Calculated properties

formula & symmetry & system & theory & remark & shortest distance from Ru to the nearest Ru [Å] & shortest distance from Ru to the nearest Ni [Å] & shortest distance from Ru to the nearest Si [Å] & shortest distance from Ni to the nearest Ni [Å] & shortest distance from Ni to the nearest Si [Å] & shortest distance from Si to the nearest Si [Å] \\
\hline
orthorhombic NiSi & Pnma, No. 62 & randomly distributed Ru_Ni substitutional defects, 12.0 per 100 lattice sites, or 24% of the Ni sites & DFT-PBEsol & a cell changed shape, which a film might not allow & 2.80 & 2.71 & 2.28 & 2.61 & 2.21 & 2.55 \\